compound & symmetry & case & functional & remark & result \\
\hline
gas-phase ligand exchange via proton transfer Al(CH3)3 + CH3CH(CH3)OH → Al(CH3CH(CH3)O)(CH3)2 + CH4 & - & - & ωB97X-D3(BJ) & - & Al-C distance (reacting bond in the first reactant) 1.96 Å; Al-C Mayer bond order (reacting bond in the first reactant) 1.05; Hirshfeld charge on the Al in the first reactant 0.59 e; H-O distance (reacting bond in the second reactant) 0.96 Å; H-O Mayer bond order (reacting bond in the second reactant) 0.98 \\
surface reaction Al(CH3CH(CH2)CH3)2F(ads) → Al(CH3CH(CH2)CH3)2(ads) + F(ads) on aluminum-terminated γ-TiAl(110) & - & - & harmonic transition-state theory on optB88-vdW//rev-vdW-DF2 & the same calculation in rev-vdW-DF2 missed its lab check on barriers & log10 of the forward rate constant in s⁻¹ (200 °C) 6.8; log10 of the forward rate constant in s⁻¹ (300 °C) 7.9; log10 of the forward rate constant in s⁻¹ (400 °C) 8.7; log10 of the backward rate constant in s⁻¹ (300 °C, per site at unit coverages) 11.2; log10 of the reaction probability per collision from the gas (300 °C) 0.0 \\
aqueous [Co(C2H4NO2)(H2O)4]⁺ & - & octahedral, quartet, ligand bound by 1 O on N and 1 carbonyl O, protonated at amide N; ligand, in any protonation state: acetohydroxamate & ωB97M-V/SMD//B3LYP-D4 with no outer waters & - & intrinsic atomic orbital charge on Co 1.40 e; intrinsic atomic orbital charge on the acetohydroxamate ligand -0.72 e; mean intrinsic atomic orbital charge per water ligand 0.08 e; intrinsic atomic orbital charge on the most positive H 0.433 e; spin population on Co 2.77 \\
amorphous Al2O3 with 7.2 OH per nm² & - & S atom (in a molecule with no bond to the surface; bonded to 2 C) of intact adsorbed thiophene, coverage 0.90 per nm² & PBEsol ΔSCF on r2SCAN+rVV10 geometries & its lab check passed, but had no case like this; one small patch, and a learned potential made the glass; the surface is metastable, as it has a lower form; a bond of the surface opens & core-level S 2p3/2 binding energy (from the vacuum level of the adsorbate-free surface, calibrated to one measured line) 169.12 eV \\
Cu2O(100) with 5.6 bridging OH/nm² (model of native copper oxide) & - & reaction C6H6N* + H2 → aniline + H* at a full inhibitor layer of aniline (bound by aniline + OH* → C6H6N* + H2O; 4.2 per nm²), 1.43 nm² cell & optB88-vdW//r2SCAN+rVV10 & r2SCAN+rVV10 missed its lab check on layers' densities and losses; a higher saddle may lie on the way; a lower path may exist & transition-state energy (relative to the separated reactants) 1.54 eV; largest barrier from a minimum on the path itself 1.52 eV \\
CCHCHC(C)CHC* → CCHCHCC* + CHC* on Rh(211) & - & - & harmonic transition-state theory on optB88-vdW//rev-vdW-DF2 & the same calculation in rev-vdW-DF2 missed its lab check on barriers & log10 of the forward rate constant in s⁻¹ (200 °C) 1.1; log10 of the forward rate constant in s⁻¹ (300 °C) 3.3; log10 of the forward rate constant in s⁻¹ (400 °C) 4.8; log10 of the backward rate constant in s⁻¹ (300 °C, per site at unit coverages) -1.1 \\
clean (100) surface of TiN & - & reaction Ru(PhEt)(Et-chd) → Ru(PhEt)* + Et-chd* (Ru(PhEt)(Et-chd) = (1-ethyl-1,4-cyclohexadiene)(ethylbenzene)ruthenium) at a full inhibitor layer of trimethoxy(propyl)silane (bound by Si(nPr)(OMe)3 → SiC5H13O2* + CH3O*; 1.7 per nm²), less one molecule per cell,, 1.78 nm² cell, gas at 10 Pa & transition-state theory on r2SCAN+rVV10 & not checked against measurements; a by-product's leaving isn't counted; from a constrained structure, not a true saddle; the top may be a constrained point on the way into the layer; with estimated vibrations & log10 of the net rate per site in s⁻¹, ignoring competing reactions (150 °C) -1.2; log10 of the net rate per site in s⁻¹, ignoring competing reactions (250 °C) -0.9; log10 of the net rate per site in s⁻¹, ignoring competing reactions (350 °C) -0.7 \\
amorphous TiO2 with 4.1 OH per nm² & - & reaction O-H* + MoCl5 → O-MoCl4* + HCl at a full inhibitor layer of butanethiol (bound by BuSH + OH* → C4H9S* + H2O; 2.7 per nm²), less one molecule per cell,, 1.46 nm² cell, gas at 10 Pa & transition-state theory on HSE06-D3(BJ)//r2SCAN+rVV10 & not checked against measurements; from a constrained structure, not a true saddle; one patch of a glass that a learned potential made; the true top may be higher; with estimated vibrations & log10 of the rate constant of the reaction from the adsorbed state in s⁻¹ (400 °C) 1.8 \\
Si(111), with one H on each top Si atom & - & etch step (*Si)Si(OH)3 + H2O(g) + NH3(g) → *SiH + NH3(g) + Si(OH)4(g) (H2O breaking the last Si-Si back bond, with NH3 as the proton's relay; once the site has reacted with 2 H2O), 1.15 nm² cell & r2SCAN+rVV10 & not checked against measurements & co-adsorption energy of both molecules before reaction (negative if bound) -1.08 eV \\
wurtzite GaN with Mg on 6.25% of the cation sites and compensating vacancies on 2.08% of the N sites & - & stress-free, one quasi-random Ga45Mg3N47 cell & r²SCAN & not checked against measurements & static permittivity perpendicular to c (at fixed strain) 9.63; static permittivity along c (at fixed strain) 10.82 \\
aqueous cleavage of the Si-O bond of Si(C3H7)(OH)2-OSiH3 (a cluster model of a low-k film or a silane's monolayer) by HF & - & 3 further explicit waters, etchant at 1 mol/L, associative path & PBE0-D3(BJ)/SMD//B3LYP-D4 & this method missed its lab check & Gibbs energy barrier at 25 °C (largest rise from the reactants or any minimum reached first) 67.2 kJ/mol; log10 of the Eyring rate per bond in s⁻¹ (25 °C, 1 mol/L of etchant) 1.0 \\
Ru(0001) + (2×2)-O_hcp at θ = 1/4 & - & reaction BuSH → SBu* + H* (by S-H scission, on the surface's metal atoms; BuSH = butanethiol), 1.01 nm² cell, gas at 10 Pa & transition-state theory on rev-vdW-DF2//r2SCAN+rVV10 & this method missed its lab check on sticking probabilities; with estimated vibrations & Arrhenius activation energy of the reaction from the adsorbed state (250 °C) 0.44 eV; log10 of the rate constant of the reaction from the adsorbed state in s⁻¹ (250 °C) 8.9; log10 of the reverse rate constant in s⁻¹ (250 °C) 2.8; log10 of the reaction probability per collision (250 °C) 0.0 \\
rhombohedral ZnInGaO4 & R3m & point defect Si_Ga, ordered model, charge +1, no free-carrier scattering, 1e20 defects/cm³ & HSE06 (partly with r2SCAN force constants) + T-matrix and Boltzmann transport & the same calculation in r2SCAN missed its lab check on dopants that give free carriers; the defect's scattering is probably a little low; the real, disordered material conducts heat much less well & mean phonon-defect scattering rate (0.5 THz) 0.0047 ns⁻¹; mean phonon-defect scattering rate (1 THz) 0.067 ns⁻¹; mean phonon-defect scattering rate (1.5 THz) 0.34 ns⁻¹; mean phonon-defect scattering rate (2 THz) 1.2 ns⁻¹; mean phonon-defect scattering rate (3 THz) 26 ns⁻¹; mean phonon-defect scattering rate (4 THz) 11 ns⁻¹ \\
MgCl2 surface with (10-14) orientation & - & reaction Mg* + NH3(g) → Mg(NH3)* at a top Mg atom (originally bonded to 5 Cl), 1.56 nm² cell & ωB97M-V//r2SCAN+rVV10 & not checked against measurements & reaction energy of the ligand's uptake -1.15 eV \\
conversion of H2O and SiH(GeH3)2(SiH3) to SiH(OH)(GeH3)(SiH3) and GeH4 in an aqueous medium & - & undissociated molecules at 1 mol/L in pure water, no explicit solvent & PBE0-D3(BJ)/SMD//B3LYP-D4 & checked against only a few measurements & Gibbs energy of reaction at 25 °C -30.6 kJ/mol \\
cubic SrTiO3 & - & point defect As_Sr & r²SCAN & - & distance from the As atom to its nearest neighbour, O (charge +1) 1.84 Å; displacement of the As atom from the lattice site (charge +1) 0.85 Å \\
gas-phase dissociative ionization e⁻ + TaMeCl2 → TaCl2⁺ + CH3 + 2 e⁻ & - & - & B2GP-PLYP-D3(BJ)//ωB97X-D3(BJ) & not checked against measurements; a ground state's spin is unsure & thermochemical threshold energy at 0 K 10.72 eV \\
beta-Ga2O3 & - & Ge_Ga-V_Ga complex, in the lowest form on its migration path & PBEsol & not checked against measurements & lowest principal value of the elastic dipole (positive if it expands the crystal) (charge -2, Fermi level at the valence band top) -12.0 eV; middle principal value of the elastic dipole (positive if it expands the crystal) (charge -2, Fermi level at the valence band top) 3.3 eV; highest principal value of the elastic dipole (positive if it expands the crystal) (charge -2, Fermi level at the valence band top) 7.3 eV \\
Bi single atom on pristine 1T-phase ZrS2 monolayer, free-standing & - & - & RPBE on r2SCAN+rVV10 geometries & the same calculation in r2SCAN+rVV10 missed its lab check; may not be converged & binding energy (at its deepest site, against the free atom, positive if bound) 0.29 eV; energy relative to the free atom (at the transition state for passing through) 2.80 eV \\
gas-phase dissociation HfCp2(OH)⁻ → HfCp2⁻ + OH & - & - & ωB97M-V//ωB97X-D3(BJ) & not checked against measurements; more diffuse functions might bind the anion more; the ion is at best metastable & dissociation energy at 0 K 5.42 eV \\
bare amorphous HfO2 & - & reaction Hf(NEtMe)4 → Hf(NEtMe)3* + NEtMe* (Hf(NEtMe)4 = tetrakis(ethylmethylamido)hafnium), 1.19 nm² cell, gas at 10 Pa & transition-state theory on optB88-vdW//r2SCAN+rVV10 & r2SCAN+rVV10 missed its lab check on sticking probabilities; crowded by its periodic images; one patch of a glass that a learned potential made; the adsorbed molecule has a nearly broken bond & log10 of the net rate per site in s⁻¹, ignoring competing reactions (150 °C) 4.1; log10 of the net rate per site in s⁻¹, ignoring competing reactions (250 °C) 4.1; log10 of the net rate per site in s⁻¹, ignoring competing reactions (350 °C) 4.0; log10 of the net rate per site in s⁻¹, ignoring competing reactions (450 °C) 4.0 \\
gas-phase reaction InMe2(nPr) → InMe2 + nPr & - & - & CCSD(T)//PBE0-D3(BJ) & not checked against measurements & bond dissociation enthalpy at 298 K 252.4 kJ/mol \\
parallel bilayer BN on the sliding pathway with initial state Ab Bc and final state Ab Ca & - & at +1% biaxial strain, sites lettered from the bottom, anions in capitals & HSE06-D3(BJ) on r2SCAN+rVV10 geometries & not checked against measurements & change in the electrostatic potential step (vacuum above minus below) -229.7 mV; switchable 2D polarization (half the magnitude of the change in the vertical dipole per area) 1.017 pC/m \\
gas-phase dissociative electron attachment e⁻ + Ge(O)Me2 → GeMe2 + O⁻ & - & - & ωB97M-V//ωB97X-D3(BJ) & not checked against measurements; a structure keeps a stray imaginary mode & thermochemical threshold energy at 0 K 3.19 eV \\